Simulation summary

When the reaction Si-OH + HF → Si-F + H2O of one molecule with one Si-OH bond in amorphous SiO2 with one OH group to six Si (modelled as Si36O75H6) (at one 1.62 Å bond picked for a low transition state, with the attacked Si bonded to 4 O, and the leaving O to 1 H and 1 Si at an angle of 122° to the bond) is calculated with r2SCAN+rVV10 (remark: not checked against measurements; the glass is a bond-switching model; counted from a lower form of the glass), the relative energy ΔE of the reactant complex (free gas + empty glass = 0) is -0.54 eV.
We ran RPA+rSE@PBEsol//r2SCAN+rVV10 on TiCl4 adsorbed on Si0.5Ge0.5(100) with OH on the Si and H on the Ge of each dimer, on alternate sides of the row (coverage 0.82 per nm², intact) (remark: not checked against measurements; one random arrangement of the alloy) and found that its energy of adsorption, negative when adsorption is favorable is -1.16 eV.
When a Ge–vacancy defect pair (Ge_Al–V_O) in alpha-alumina (R-3c, No. 167) (charge 0, spin 1/2, about C1 symmetry, nucleus: O with 4 Al at 1.86 to 1.99 Å, 3.82 Å from the atom with the most spin) is calculated with DD-PBE0 on HSE06 geometries, the ¹⁷O isotropic hyperfine coupling constant is -31.9 MHz, the anisotropic ¹⁷O hyperfine coupling constant b (A∥ = a + 2b) is -3.68 MHz, the oxygen-17 quadrupole coupling constant (QCC) is 2.40 MHz and the net spin within the atom's Voronoi cell is 0.035 electrons.
When the reaction O-[C3H9Si]* + Hf(NEtMe)4 → O-Hf(NEtMe)3* + [C3H9Si]NEtMe (Hf(NEtMe)4 = tetrakis(ethylmethylamido)hafnium) at a full inhibitor layer of (dimethylamino)trimethylsilane (bound by SiMe3(NMe2) + H* → SiC3H9* + C2H7N; 2.5 per nm²), less one molecule per cell, on amorphous HfO2 with 6.7 OH per nm² (1.19 nm² cell, gas at 10 Pa) is calculated with transition-state theory on optB88-vdW//r2SCAN+rVV10 (remark: not checked against measurements; crowded by its periodic images; one patch of a glass that a learned potential made; other bonds change too; with estimated vibrations), the log10 of the first-order rate constant for reaction of the adsorbed species, in s⁻¹, at 250 °C is -5.1.
When the gas-phase dissociative ionization e⁻ + Zr(NH2)2(NMe2) → Zr(NH2)2⁺ + NMe2 + 2 e⁻ is calculated with PBE0-D3(BJ)//ωB97X-D3(BJ) (remark: not checked against measurements), the 0 K thermochemical limit for the reaction is 9.87 eV.
When the cleavage of the Si–N bond by aqueous F⁻ in the Si(NH2)3-N(CH3)SiH3 cluster model of SiCN (3 further explicit waters, etchant at 1 mol/L, associative path) is calculated with LC-ωPBE-D3(BJ)/SMD//B3LYP-D4 (remark: this method missed its lab check), the Gibbs free energy change from the separated reactants to the product complex at 25 °C is 17.4 kJ/mol.
When the gas-phase dissociation Al(iPr)Cl2 → AlCl2 + iPr is calculated with B2GP-PLYP-D3(BJ)//ωB97X-D3(BJ) (remark: not checked against measurements), the BDE at 0 K is 3.07 eV.
We ran PBEsol on the (10-15) twin in WC-type TaN (remark: not checked against measurements) and found that its separation energy is 4.95 J/m².
We ran ωB97M-V//ωB97X-D3(BJ) on the gas-phase dissociative ionization e⁻ + GaMe(hfac) → Ga(hfac)⁺ + CH3 + 2 e⁻ (hfac: hexafluoroacetylacetonato) (remark: not checked against measurements) and found that its 0 K thermochemical limit for the reaction is 10.48 eV.
When Gd,Ge-codoped t-HfO2 (P42/nmc) with 12.5% Gd and 6.25% Ge on the cation sublattice and 3.12% of O sites vacant for charge compensation (stress-free, one quasi-random Hf26Gd4Ge2O62 cell) is calculated with r2SCAN (remark: not checked against measurements; the tetragonal cell is distorted, and is tetragonal only on average; 4f levels left out), the computed bandgap energy (counting any defect levels) is 4.7 eV.
We ran r2SCAN+rVV10 on the reaction [C4H9O3P]H* + MoCl5 → [C4H9O3P]MoCl4* + HCl at a full inhibitor layer of butylphosphonic acid (bound by BuPO3H2 → PC4H10O3* + ½ H2; 5.4 per nm²) on bare Cu(111) (1.48 nm² cell) (remark: not checked against measurements; from a constrained structure, not a true saddle) and found that its ΔE_TS (vs. separated reactants) is 2.46 eV.
We ran ωB97M-V//ωB97X-D3(BJ) on gaseous AlMe2(CH2Ph) (name: (benzyl)dimethylaluminium) (remark: not checked against measurements) and found that its adiabatic electron affinity is 0.09 eV and its first VDE of the corresponding monoanion is 0.82 eV.
When the CFCl + Cl channel of gas-phase CFCl2 dissociation is calculated with PBE0-D3(BJ)//ωB97X-D3(BJ) (remark: not checked against measurements), the BDE at 0 K is 2.81 eV.
We ran transition-state theory on PBE0-D3(BJ) on r2SCAN+rVV10 geometries on one H2O molecule in amorphous SiBCN with 8 at.% H (Si28B24N54C8H10 model) (remark: not checked against measurements; the glass is a bond-switching model; for the intact gas, which may also react with the glass; may be too low, as a cell with no path isn't counted; uncertain by an order of magnitude or more; a real film may be far more permeable; in some cells what the saddle joins is unconfirmed, or the barrier is only a lower bound for its path, or a lower path may be missing, or the gas only turns or shifts at the saddle) and found that its lg P at 200 °C (permeability P in mol/(m·s·Pa), dilute permeant, median over 4 cells) is -19.2 and its lg P at 400 °C (permeability P in mol/(m·s·Pa), dilute permeant, median over 4 cells) is -18.1.
When a Li–vacancy defect pair (Li_Zn–V_O) in IGZO (InGaZnO4) (P2/m, No. 10) (with its cations ordered, in its lowest form at each charge) is calculated with HSE06 (remark: a charge isn't stable at this strain; not checked against measurements), the (+1/-1) charge transition level above the VBM at +2% biaxial strain in the (001) plane is 2.887 eV.
We ran r2SCAN on Er on Zr's site in ZrO2 (Pca21) and found that its number of unpaired electrons outside 4f shells in charge state +1 is 0.0, its number of unpaired electrons outside 4f shells in charge state 0 is 1 and its number of unpaired electrons outside 4f shells in charge state -1 is 0.0.
We ran r2SCAN+rVV10 on rescaled rev-vdW-DF2 geometries on Ni/Si-terminated NiSi(111) with one Ni atom 4.0 Å below the surface replaced by Al (axes b < a < c) (remark: the same calculation in rev-vdW-DF2 missed its lab check on pure metals) and found that its incorporation energy of Al in place of Ni with respect to crystalline Al and ferromagnetic crystalline Ni is 2.03 eV.
When Ag on Si's site in diamond cubic Si (Fd-3m) (charge 0, spin 1/2, about Cs symmetry, nucleus: Si with 3 Si at 2.32 to 2.35 Å and 1 Ag at 2.48 Å, 3.97 Å from the atom with the most spin) is calculated with r2SCAN on HSE06 geometries (remark: not the lowest state that a search found; not HSE06's ground state; may be spin-contaminated; sensitive to the k-mesh), the net spin within the atom's Voronoi cell is -0.262 electrons.
We ran HSE06 on interstitial Cu in 3C-SiC (F-43m) (in the lowest form on its migration path) (remark: not checked against measurements) and found that its defect relaxation volume in charge state +1 at E_F = E_VBM is 10.1 Å^3 and its relaxation volume for q = +1, E_F at the CBM is 9.7 Å^3.
We ran r2SCAN+rVV10 on an MFM capacitor at 0 V (ferroelectric: tetragonal P4mm KNbO3 (001), both electrodes: Pd (001)) (16 cation planes thick, ending in NbO2 below and KO above, fcc Pd strained to fit the film, abrupt single-domain model, polarized toward the top interface, planes counted from the interface that the polarization points away from) (remark: not checked against measurements) and found that its out-of-plane component of the cation–anion relative polar displacement for cation layer 13 is 0.18 Å, its out-of-plane component of the cation–anion relative polar displacement for cation layer 14 is 0.12 Å, its out-of-plane component of the cation–anion relative polar displacement for cation layer 15 is 0.19 Å and its out-of-plane component of the cation–anion relative polar displacement for cation layer 16 is -0.07 Å.
We ran RPBE//rev-vdW-DF2 on the reaction Mo((CH3)3CN)2(N(CH3)2)2* + H* → Mo((CH3)3CN)2(N(CH3)2)* + HN(CH3)2* on Mo(110) precovered with 9.1 H per nm² (1.75 nm² cell) (remark: the barrier may be too low, as DFT didn't follow the whole path; DFT didn't follow the whole path) and found that its E_a relative to separately adsorbed reactants is 1.27 eV.
When H at an interstitial site in amorphous Ga-Zn oxide (Ga:Zn = 2:1 at. ratio) (168-atom sample no. 3) is calculated with HSE06 + transition-state theory with r2SCAN prefactors (remark: a learned potential made the glass; the activation energy is too high, to judge by measurements), the log10 D_eff [cm²/s] (T = 100 °C, E_F = CBM, trapping at q = -1) is -19.0, the log10 D_eff [cm²/s] (T = 200 °C, E_F = CBM, trapping at q = -1) is -15.4, the log10 D_eff [cm²/s] (T = 300 °C, E_F = CBM, trapping at q = -1) is -13.0 and the log10 D_eff [cm²/s] (T = 400 °C, E_F = CBM, trapping at q = -1) is -11.3.
We ran ωB97X-D3(BJ) on gaseous HfOBr2 (name: dibromooxohafnium) and found that its ω_1 (harmonic, 6 modes in ascending order) is 26 1/cm, its ω_2 (harmonic, 6 modes in ascending order) is 71 1/cm, its ω_3 (harmonic, 6 modes in ascending order) is 173 1/cm, its ω_4 (harmonic, 6 modes in ascending order) is 239 1/cm, its ω_5 (harmonic, 6 modes in ascending order) is 293 1/cm and its ω_6 (harmonic, 6 modes in ascending order) is 971 1/cm.
When the gas-phase ligand-exchange reaction VOCl3 + Al(CH3)3 → VO(CH3)Cl2 + Al(CH3)2Cl is calculated with PBE0-D3(BJ)//ωB97X-D3(BJ) (remark: not checked against measurements), the enthalpic barrier at 298 K from infinitely separated reactants along the singlet reaction path is -29.4 kJ/mol.
When solid W(C6H5O)6 (C6H5O has SMILES [O-]c1ccccc1) (molecular crystal, space group P21/c, 4 formula units per primitive cell) is calculated with r2SCAN+rVV10//rev-vdW-DF2 (remark: the same calculation in rev-vdW-DF2 missed its lab check on differences between like compounds), the electronic sublimation energy (no vibrational corrections) is 217.3 kJ/mol and the ΔH_sub(298 K) estimated as ΔE_static − 2RT is 212.4 kJ/mol.
We ran ωB97M-V without VV10//ωB97X-D3(BJ) on gaseous ZnMe(NEt2) (name: (diethylamido)(methyl)zinc) (remark: not checked against measurements) and found that its isotropic static electronic polarizability is 14.8 Å^3.
When Y substituting for Ga in ordered Ga0.125Al0.875N (Cm, No. 8) (an ordered alloy) is calculated with DD-RSH-CAM, the ZPL position for electron capture by a center of charge +1 is 5.27 eV, the relaxation energy for electron capture in charge state +1 is 0.84 eV, the average phonon energy ⟨ħω⟩ for electron trapping at a defect of charge +1 is 71 meV, the lower limit on the Huang–Rhys factor for electron capture by a center of charge +1 is 11.8, the classical barrier height E_b for radiationless electron capture at defect charge +1 is 5.88 eV and the emission maximum assuming radiative electron capture by a center of charge +1 is 4.44 eV.
When wz-GaN:Ca,Nb with 4.17% Ca and 2.08% Nb as percentages of all cation sites (stress-free, one quasi-random Ga45Ca2NbN48 cell, single domain) is calculated with PBEsol (remark: not checked against measurements), the e33 piezoelectric coefficient is 0.83 C m⁻², the e31 piezoelectric coefficient is -0.42 C m⁻², the e15 piezoelectric coefficient is -0.29 C m⁻² and the effective thin-film piezoelectric coefficient e31,f is -0.66 C m⁻².
When adsorbed Mo cluster of size n = 3 on Co(0001) (lowest form found, unreacted with the surface) is calculated with r2SCAN+rVV10 (remark: this method missed its lab check), the cluster binding energy per atom vs. separated adatoms on the surface (positive = bound) is 0.94 eV, the energy cost of splitting off one atom as an isolated adatom is 1.47 eV, the energy per atom above the bulk-metal reference is 1.66 eV and the mean adsorption energy per atom relative to free atoms (positive = exothermic) is 4.33 eV.
We ran HSE06 ΔSCF on r2SCAN geometries on an O atom (of a hydroxyl; neighbours Ga at 1.97 Å (which has 4 O), Zn at 1.98 Å (4 O); H at 0.979 Å; 0.98 Å from the defect) at interstitial H (charge +1; as a hydroxyl; nearest metals Zn at 2.3 Å, Ga at 2.4 Å, Ga at 2.8 Å, Zn at 3.0 Å and Zn at 3.1 Å) in gallium zinc oxide (amorphous, 1 Ga per 2 Zn) (remark: a learned potential made the glass; includes a lasting rearrangement of the glass; without the cell's charged background, about 0.2 eV higher per unit of positive charge) and found that its O 1s core-level binding energy shift relative to the O average in the defect-free film is 1.57 eV.
We ran r2SCAN+rVV10 on a perovskite (SrTiO3)_8 cell with Y occupying 2 of the Sr positions and 1 more left vacant (lowest arrangement found, stress-free, space group Pmm2) (remark: not checked against measurements) and found that its VBM O fraction is 0.97 and its Ti weight at the conduction band minimum (CBM) is 0.95.
We ran HSE06 (relaxed in HSE06) on N on O's site in amorphous In-Ga-Zn oxide (In:Ga:Zn = 1:4:1) (at an O site originally bonded to Ga at 1.80 Å, Ga at 1.81 Å, Ga at 2.03 Å) (remark: a learned potential made the glass; not checked against measurements, and a related check on crystals missed; one site in one model; includes a lasting rearrangement of the glass) and found that its charge-state transition level (+/0) under the CBM is 0.68 eV, its charge-state transition level (+/-) referenced to the VBM is 2.25 eV and its charge-state transition level (+/0) referenced to the VBM is 2.22 eV.